Calculated properties

Task: estimate the PBE0-D3(BJ) result for gaseous [CH3][N]1[SiH]2[N]([CH3])[C]12[CH3].
Answer: C-H bond distance 1.09 Å, minimum C-N distance 1.320 Å, length of the longest C-N bond 1.43 Å, Si-N bond distance 1.89 Å, Si-H bond distance 1.53 Å and Si-C bond distance 2.34 Å

Task: estimate the DD-r²SCAN result for an oxygen interstitial in GaN (net spin 1 μB at charge -1 and 0 μB at charge -2, in a metastable form at charge -1) (remark: one charge is never the lowest (negative U); the carrier changes its orbital on the way; from an extrapolated curve; such barriers missed their lab check, and real ones can be far lower).
Answer: E$_b$,p (classical, CC diagram, q = -2 before capture) 0.53 eV

Task: estimate the r²SCAN result for an O atom (bonded to 2 Ga and 1 Zn; 3.44 Å from the defect) at interstitial H (charge -1; as a hydroxyl; nearest metals In at 2.7 Å, In at 2.8 Å, Ga at 3.2 Å, In at 3.5 Å and Zn at 3.5 Å) in amorphous InGaZnO4 (cooled at 270 K/ps) (remark: such values missed their lab check; a learned potential made the glass; it may ionize in a larger cell; metals trap two of the electrons, and in HSE06 such forms are almost never as stable as charge +1).
Answer: NQCC C_Q for ¹⁷O 5.02 MHz and quadrupolar asymmetry parameter η$_Q$ 0.69

Q: What does PBEsol ΔSCF on r²SCAN+rVV10 geometries give for an N atom (bonded to 2 C and Sn; one of 2 alike) of intact adsorbed Sn(NMe2)4 on bare Mo(110) surface (coverage 0.89 per nm²) (remark: not checked against measurements; at best metastable, as a reacted form is lower)?
A: The N 1s core-electron binding energy shift (ΔCEBE) relative to N attached to 2 C and one Sn in gaseous TDMASn, corrected by adding the work function of the surface without adsorbates is -1.02 eV.

Task: estimate the r²SCAN+rVV10//rev-vdW-DF2 result for the loss of one Cl atom from adsorbed BHCl$_2$ to the Co(0001) surface, leaving BHCl* and Cl* (remark: the same calculation in rev-vdW-DF2 missed its lab check).
Answer: intrinsic activation energy of the surface step, from the adsorbed reactant 0.10 eV and saddle-point energy with respect to the gaseous reactant -1.79 eV

Task: estimate the DD-PBE0 on HSE06 geometries result for C on N's site next to C on N's site in beta-Si3N4 (P63/m) (charge -1, spin 1/2, on the N site with 3 Si at a mean 1.73 Å and the N site with 3 Si at a mean 1.73 Å, about C3h symmetry, nucleus: Si with 3 N at 1.74 to 1.76 Å and 1 C at 1.78 Å, 1.78 Å from the atom with the most spin, mean of 6 alike) (remark: this charge is never the stable one; the isotropic part lacks core polarization).
Answer: ²⁹Si Fermi contact term 21.7 MHz and axial component b of the ²⁹Si hyperfine tensor (A∥ = a + 2b) -1.61 MHz

Task: estimate the rev-vdW-DF2 result for Ir2 adsorbed on the α-cristobalite SiO$_2$(101) surface with 4.9 Si-H groups per nm² (lowest form found, including any reaction with the surface) (remark: the same calculation in r2SCAN+rVV10 missed its lab check; may include a change of the surface itself; it reacts with the surface, and a lower structure may well be missing).
Answer: E$_b$ = [n E$_{adatom}$/slab − E$_{cluster}$/slab − (n − 1) E$_{slab}$]/n 1.29 eV

Task: estimate the r²SCAN-D4//ωB97X-D3(BJ) result for the gas-phase dissociative electron attachment e⁻ + BCl2(NEtMe) → BCl(NEtMe)⁻ + Cl (remark: not checked against measurements).
Answer: thermochemical threshold at 0 K 4.66 eV